First-principles data

crystal; system; functional; remark; result
interstitial hydrogen in amorphous indium gallium zinc oxide (In:Ga:Zn = 1:1:2); 162-atom sample no. 4; DD-PBE0 + transition-state theory with r²SCAN prefactors; "a learned potential made the glass; the activation energy is too high, to judge by measurements"; "activation energy of the defect's diffusivity (charge +1, 100 to 400 °C) 1.52 eV; log10 of the diffusivity's Arrhenius prefactor in cm²/s (charge +1, 100 to 400 °C) -1.3"
reaction BFI(g) + e⁻ → BF⁺(g) + I⁻(g) + e⁻; -; r²SCAN-D4//ωB97X-D3(BJ); not checked against measurements; thermochemical threshold energy at 0 K 9.42 eV
amorphous multicomponent oxide with In, Ga and Zn cations in a mole ratio of 2:1:1; "O atom (bonded to 4 In; 3.17 Å from the defect) at interstitial H (charge +1; as a hydroxyl; nearest metals Zn at 2.4 Å, Ga at 2.5 Å, In at 2.6 Å, In at 2.7 Å and In at 2.7 Å)"; HSE06 on r²SCAN geometries; "such values missed their lab check; a learned potential made the glass"; quadrupole coupling C_Q of ¹⁷O -1.58 MHz
non-crystalline HfSiO4; reaction Hf-O + H2O → Hf-OH + H-O of one molecule with one Hf-O bond, at one 2.01 Å bond picked for a low transition state, with the attacked Hf bonded to 6 O, and the leaving O to 1 Si and 1 Hf at an angle of 103° to the bond, in the product; r²SCAN+rVV10; "a learned potential made the glass; other bonds change too; the attacked bond doesn't fully break"; "distance from the attacked Hf to the leaving O 2.34 Å; distance from the attacked Hf to the molecule's O 2.19 Å; distance from the molecule's O to the transferred H 3.07 Å; distance from the leaving O to the transferred H 0.97 Å"
amorphous multicomponent oxide with In, Ga and Zn cations in a mole ratio of 3:1:1; "O atom (bonded to 3 In and 1 Zn; 2.89 Å from the defect) at an O vacancy holding two H (charge +2; as one H on metal and a hydroxyl; the missing O was bonded to 3 In and 1 Ga; nearest metals Ga at 1.7 Å, In at 2.3 Å, In at 2.6 Å, In at 2.9 Å and In at 3.3 Å)"; LAK on r²SCAN geometries; "such values missed their lab check; a learned potential made the glass"; quadrupole coupling C_Q of ¹⁷O 2.01 MHz
Ru(PF3)_ad → Ru_ad + PF3_ad on O/Ru(0001) (9.8 preadsorbed O atoms/nm²); 1.02 nm² cell; harmonic transition-state theory on RPBE//rev-vdW-DF2; "the barrier may be too high, as the path starts above the reactants' lowest state; the saddle has no imaginary mode on a rigid slab"; "log10 of the forward rate constant in s⁻¹ (200 °C) -3.7; log10 of the forward rate constant in s⁻¹ (300 °C) -0.9; log10 of the forward rate constant in s⁻¹ (400 °C) 1.0"
the gas-phase reaction ClF3 → ClF2 + F; -; CCSD(T)//PBE0-D3(BJ); not checked against measurements; bond dissociation enthalpy at 298 K 190.1 kJ/mol
a-Al2O3 with OH coverage of 7.2 nm⁻²; C atom (bonded to 2 H and 2 F) of intact adsorbed CH2F2, coverage 0.90 per nm²; HSE06 ΔSCF on r²SCAN+rVV10 geometries; "its lab check passed, but had no case like this; one small patch, and a learned potential made the glass; the surface is metastable, as it has a lower form; less sure, as electrons probably drifted into a level that the hole pulls down"; core-level C 1s binding energy (from the vacuum level of the adsorbate-free surface, calibrated to one measured line) 295.96 eV
amorphous SiO2 with 4.1×10¹⁴ OH/cm²; "reaction O-H* + Hf(NMe2)4 → O-Hf(NMe2)3* + HNMe2 (Hf(NMe2)4 = tetrakis(dimethylamido)hafnium) at a full inhibitor layer of 2,2,6,6-tetramethyl-3,5-heptanedione (enol) (bound by Hthd + OH* → C11H19O2* + H2O; 1.4 per nm²), less one molecule per cell,, 1.45 nm² cell, gas at 10 Pa"; transition-state theory on rev-vdW-DF2//r²SCAN+rVV10; "not checked against measurements; one patch of a glass that a learned potential made; other bonds change too; the slab has a lower form; with estimated vibrations"; "Arrhenius activation energy of desorption of the gaseous product (250 °C) 1.62 eV; log10 of the rate constant of desorption of the gaseous product in s⁻¹ (250 °C) 1.2"
underdense amorphous InGaZnO4 of density 5.53 g/cm³; "In atom (bonded to 5 O; 3.79 Å from the defect) at interstitial H (charge -1; as a hydroxyl; nearest metals Zn at 2.4 Å, In at 2.5 Å, In at 2.5 Å, In at 2.6 Å and Ga at 2.9 Å)"; r2SCAN; "such values missed their lab check, which had only other elements; a learned potential made the glass; it may ionize in a larger cell; metals trap two of the electrons, and in HSE06 such forms are almost never as stable as charge +1"; "quadrupole coupling C_Q of ¹¹⁵In 160 MHz; field-gradient asymmetry η 0.76"
gas-phase DEA reaction TiOCl2 + e⁻ → TiOCl + Cl⁻; -; ωB97M-V//ωB97X-D3(BJ); "not checked against measurements; unsure, as CCSD(T) disagrees"; thermochemical threshold energy at 0 K 0.82 eV
gas-phase oxidative addition Mo(CH2CHCH2)Cp(CO) + HCl → MoH(CH2CHCH2)CpCl(CO); -; transition-state theory with Eckart tunneling on ωB97M-V//ωB97X-D3(BJ); "this method missed its lab check on rates; part of the path wasn't followed, so the barrier may be higher; overstated, as the saddle lies below the reactants; may be far slower at low pressure"; "log10 of the reaction probability per collision (100 °C, high-pressure limit) 0.0; log10 of the reaction probability per collision (200 °C, high-pressure limit) -0.1; log10 of the reaction probability per collision (300 °C, high-pressure limit) -0.4; log10 of the reaction probability per collision (400 °C, high-pressure limit) -0.8"